Calculated properties

| formula | symmetry | theory | remark | result |
|---|---|---|---|---|
| K6Fe2O5 | Cm | DFT (PBEsol) | - | volume 19.5 Å³/atom |
| MgTaPtAu | P4mm | DFT (r2SCAN) | - | volume 16.6 Å³/atom |
| YMnGe2 | Cmcm | rMS-RPBEl | not the ground state | net moment 0.57 μB/atom |
| BaRhSO6 | P312 | hybrid DFT (HSE06) | doubtful: the cells may differ in a second way, such as a distortion that only some of them made, so their differences needn't come from the stated change | calculated band gap 0.00 eV |